{"formula": "non-crystalline Ga-Zn oxide of metal composition Ga:Zn = 1:5", "case": "O atom (neighbours Ga at 1.87 Å (which has 4 O), Zn at 1.96 Å (4 O), Zn at 2.02 Å (3 O), Zn at 2.26 Å (4 O); 2.62 Å from the defect) at an O vacancy (charge 0; the missing O was bonded to 1 Ga and 2 Zn; nearest metals Ga at 1.5 Å, Zn at 1.5 Å, Zn at 1.8 Å, Ga at 3.1 Å and Zn at 3.2 Å)", "xc": "LAK on r²SCAN geometries", "remark": "such values missed their lab check; a learned potential made the glass", "quadrupole coupling C_Q of ¹⁷O [MHz]": 3.09, "field-gradient asymmetry η": 0.20}
{"formula": "amorphous Ga-Zn oxide (Ga:Zn = 5:1)", "case": "O atom (neighbours Ga at 1.83 Å (which has 4 O), Ga at 1.92 Å (4 O), Zn at 1.98 Å (4 O); 2.48 Å from the defect) at an O vacancy holding one H (charge +1; as H on metal; the missing O was bonded to 3 Ga; nearest metals Ga at 1.8 Å, Ga at 2.3 Å, Ga at 3.1 Å, Zn at 3.1 Å and Ga at 3.5 Å)", "xc": "r²SCAN", "remark": "such values missed their lab check; a learned potential made the glass", "quadrupole coupling C_Q of ¹⁷O [MHz]": 6.14, "field-gradient asymmetry η": 0.54}
{"formula": "amorphous In-Ga-Zn oxide (In:Ga:Zn = 2:1:3)", "case": "O atom (bonded to 2 Ga and 1 Zn; 3.43 Å from the defect) at interstitial H (charge +1; as a hydroxyl; nearest metals Ga at 2.5 Å, In at 2.5 Å, Ga at 2.8 Å, Zn at 2.9 Å and In at 2.9 Å)", "xc": "r²SCAN", "remark": "such values missed their lab check; a learned potential made the glass; the sign means little, as η is near 1", "quadrupole coupling C_Q of ¹⁷O [MHz]": -3.99, "field-gradient asymmetry η": 0.93}
{"formula": "non-crystalline Ga-Zn oxide of metal composition Ga:Zn = 2:1", "case": "O atom (bonded to 2 Ga and 1 Zn; to 2 Ga without the defect; 3.61 Å from the defect) at an O vacancy (charge 0; the missing O was bonded to 2 Ga and 1 Zn; nearest metals Ga at 1.5 Å, Ga at 1.6 Å, Zn at 3.3 Å, Ga at 3.3 Å and Ga at 3.5 Å)", "xc": "LAK on r²SCAN geometries", "remark": "such values missed their lab check; a learned potential made the glass", "quadrupole coupling C_Q of ¹⁷O [MHz]": 5.79}